r2SCAN gives a C dangling bond (backed by three Si, a C adatom over a second-layer C) with added H near the interface of nitrided SiO2 on the polar faces of 4H-SiC (0.4 Å into nitrided a-SiO₂ from interface 1 (Si-face 4H-SiC(0001)/SiO₂)) (remark: one site in one model; a lower structure may be missing; the same calculation in HSE06 missed its lab check) a binding energy (positive if bound) relative to interstitial H 4.9 Å into the 4H-SiC (Fermi level at the VBM of 4H-SiC) of 1.18 eV, a binding energy (positive if bound) relative to interstitial H 4.9 Å into the 4H-SiC (Fermi level at mid-gap of 4H-SiC) of 3.79 eV and a binding energy (positive if bound) relative to interstitial H 4.9 Å into the 4H-SiC (Fermi level at the CBM of 4H-SiC) of 3.41 eV.